Simulation summary

gaseous COI2, name: diiodooxocarbon by ωB97X-D3(BJ) => ZPE 0.241 eV
gaseous Bi(vinyl)2⁻, singlet, anion of: divinylbismuth by ωB97X-D3(BJ) => ZPE 2.210 eV
gaseous AlCpH2, name: (cyclopentadienyl)dihydridoaluminium by ωB97X-D3(BJ) => ZPE 2.670 eV
gaseous C2H2, name: acetylene by ωB97X-D3(BJ) => ZPE 0.744 eV, lowest harmonic vibrational wavenumber 689 cm^-1, largest harmonic wavenumber 3527 cm^-1
gaseous InBr3(CO)⁺, doublet, cation of: tribromo(carbonyl)indium by ωB97X-D3(BJ) => ZPE 0.255 eV, lowest harmonic vibrational wavenumber 41 cm^-1, largest harmonic wavenumber 2353 cm^-1
gaseous BMe2(PH3)⁺, singlet, cation of: dimethyl(phosphine)boron by ωB97X-D3(BJ) => ZPE 2.848 eV
gaseous BH(OH)2, name: dihydroxyborane by ωB97X-D3(BJ) => ZPE 1.165 eV, lowest harmonic vibrational wavenumber 478 cm^-1, largest harmonic wavenumber 3918 cm^-1
gaseous Ru(Me-amd)(CO), name: carbonyl(N,N'-dimethylacetamidinato)ruthenium by ωB97X-D3(BJ) => ZPE 3.811 eV
gaseous 1-C6H12⁺, doublet, cation of: 1-hexene by ωB97X-D3(BJ) => ZPE 4.483 eV
gaseous MoF4(OH)⁻, triplet, anion of: tetrafluoro(hydroxo)molybdenum by ωB97X-D3(BJ) => ZPE 0.600 eV, lowest harmonic vibrational wavenumber 133 cm^-1, largest harmonic wavenumber 3782 cm^-1
gaseous Fe(dmbd)(CO)2⁺, doublet, cation of: dicarbonyl(2,3-dimethylbutadiene)iron by ωB97X-D3(BJ) (remark: a ground state's spin is unsure) => ZPE 4.460 eV
gaseous POI⁺, doublet, cation of: iodooxophosphorus by ωB97X-D3(BJ) => ZPE 0.113 eV
gaseous SbBr2(NH2)⁻, doublet, anion of: amidodibromoantimony by ωB97X-D3(BJ) => ZPE 0.730 eV, lowest harmonic vibrational wavenumber 45 cm^-1, largest harmonic wavenumber 3666 cm^-1
gaseous SbMe3, name: trimethylantimony by ωB97X-D3(BJ) => ZPE 2.978 eV
gaseous CoCl2(PMe3)⁺, triplet, cation of: dichloro(trimethylphosphine)cobalt by ωB97X-D3(BJ) => ZPE 3.231 eV
gaseous Rh(CO)(PH3)⁻, singlet, anion of: carbonyl(phosphine)rhodium by ωB97X-D3(BJ) => ZPE 0.923 eV, lowest harmonic vibrational wavenumber 56 cm^-1, largest harmonic wavenumber 2366 cm^-1
gaseous SnH3(NiPr2)⁻, doublet, anion of: (diisopropylamido)trihydridotin by ωB97X-D3(BJ) (remark: the ion is at best metastable) => ZPE 5.751 eV
gaseous thiophene by ωB97X-D3(BJ) => ZPE 1.840 eV
gaseous Sb(SiH3)⁺, doublet, cation of: (silyl)antimony by ωB97X-D3(BJ) => ZPE 0.652 eV, lowest harmonic vibrational wavenumber 222 cm^-1, largest harmonic wavenumber 2319 cm^-1
gaseous Ge(OMe)⁺, singlet, cation of: methoxogermanium by ωB97X-D3(BJ) => ZPE 1.140 eV, lowest harmonic vibrational wavenumber 133 cm^-1, largest harmonic wavenumber 3211 cm^-1
gaseous TaF3Cl2⁻, doublet, anion of: dichlorotrifluorotantalum by ωB97X-D3(BJ) => ZPE 0.210 eV, lowest harmonic vibrational wavenumber 45 cm^-1, largest harmonic wavenumber 635 cm^-1
gaseous AuF⁺, doublet, cation of: gold monofluoride by ωB97X-D3(BJ) => ZPE 0.035 eV, harmonic frequency 568 cm^-1
gaseous Zr(MeCp)Me, name: methyl(methylcyclopentadienyl)zirconium by ωB97X-D3(BJ) => ZPE 3.942 eV
gaseous FeF2⁺, sextet, cation of: iron difluoride by ωB97X-D3(BJ) => ZPE 0.109 eV